short-circuited Ru/wz-AlN/Ru heterostructure with all layers (0001)-oriented, 8 cation planes thick, hcp Ru strained to fit the film, abrupt single-domain model, with 2/3 N added for each outermost cation at its top interface, at the bottom electrode
functional: PBEsol with a finer k-mesh on r2SCAN+rVV10 geometries
remark: the same calculation in r2SCAN+rVV10 missed its lab check; includes any change in the interface's bonding
change in the electron barrier on polarization switching (pointing away from the electrode minus toward it): -0.03 eV

shorted capacitor of polar (Pca21) Hf0.5Zr0.5O2 (001) on Ti-ended TiN(111) and under Pd(111), 8 cation planes thick, ordered alloy, rock-salt TiN and fcc Pd strained to fit the film, abrupt single-domain model, polarization counted from cubic fluorite, at the bottom electrode
functional: r2SCAN+rVV10
remark: this method missed its lab check; the top electrode is strained by up to 5.4%; includes any change in the interface's bonding
change in the electron barrier on polarization switching (pointing away from the electrode minus toward it): 0.80 eV
effective screening length: 0.063 Å

polar tetragonal (P4mm) KNbO3(001) slab between the (001) faces of two short-circuited iron electrodes, 17-cation-layer film, KO termination, bcc-Fe strained to the film lattice, abrupt monodomain model
functional: PBEsol with a finer k-mesh on r2SCAN+rVV10 geometries
remark: the same calculation in r2SCAN+rVV10 missed its lab check; sensitive to the k-mesh; carriers spilled into the film in r2SCAN+rVV10, so barriers and fields reflect a pinned band edge, not the interface; includes any change in the interface's bonding
change in the electron barrier on polarization switching (pointing away from the electrode minus toward it): 0.57 eV

orthorhombic (Pca2_1) Hf0.5Zr0.5O2(001) ferroelectric capacitor with W(110) electrodes at zero bias, 8 cation planes thick, ordered alloy, bcc W strained to fit the film, single domain, polarization counted from cubic fluorite, with Si in place of all the outermost cations at its top interface, at the bottom electrode
functional: RPBE on r2SCAN+rVV10 geometries
remark: the same calculation in r2SCAN+rVV10 missed its lab check; an interface reacted; includes any change in the interface's bonding
change in the electron barrier on polarization switching (pointing away from the electrode minus toward it): -0.53 eV

MFM capacitor of o-phase (Pca21) Hf0.5Zr0.5O2 (001) with its HfN(001) top and bottom electrodes shorted, single-domain ordered-alloy slab with 8 cation planes, rock-salt-structured HfN strained to match it, abrupt contacts, P = 0 for cubic fluorite
functional: LDA on r2SCAN+rVV10 geometries
remark: the same calculation in r2SCAN+rVV10 missed its lab check; includes any change in the interface's bonding
change in the electron barrier on polarization switching (pointing away from the electrode minus toward it): 0.94 eV

wurtzite-phase Al0.67Sc0.33N (0001) layer between two grounded Ti-terminated TiN (111) contacts, 8 cation planes thick, ordered alloy with zigzag chains of the rarer cation, rock-salt TiN strained to fit the film, single domain, with Si in place of all the outermost cations at its top interface, at the top electrode
functional: PBEsol on r2SCAN+rVV10 geometries
remark: the same calculation in r2SCAN+rVV10 missed its lab check; the electrode is strained by up to 5.6%; an interface reacted; carriers spilled into the film in r2SCAN+rVV10, so barriers and fields reflect a pinned band edge, not the interface; includes any change in the interface's bonding
change in the electron barrier on polarization switching (pointing away from the electrode minus toward it): -2.04 eV

a shorted capacitor of polar (Pca21) Hf0.5Zr0.5O2 (001) between Ta-ended TaN(111) electrodes, 8 cation planes thick, ordered alloy, rock-salt TaN strained to fit the film, abrupt single-domain model, polarization counted from cubic fluorite, with 1/2 O added and 1/2 H added for each outermost cation at its top interface, at the top electrode
functional: PBEsol with a finer k-mesh on r2SCAN+rVV10 geometries
remark: the same calculation in r2SCAN+rVV10 missed its lab check; an electrode reconstructed; a band edge may be pinned at the Fermi level; includes any change in the interface's bonding
change in the electron barrier on polarization switching (pointing away from the electrode minus toward it): -0.91 eV

a shorted capacitor of wurtzite Al0.86B0.14N (0001) between W-ended WN(0001) electrodes, 8 cation planes thick, ordered alloy with zigzag chains of the rarer cation, NiAs-type WN strained to fit the film, single domain
functional: RPBE on r2SCAN+rVV10 geometries
remark: the same calculation in r2SCAN+rVV10 missed its lab check; the electrode is strained by up to 5.5%; an interface reacted; includes any change in the interface's bonding
change in the electron barrier on polarization switching (pointing away from the electrode minus toward it): -0.30 eV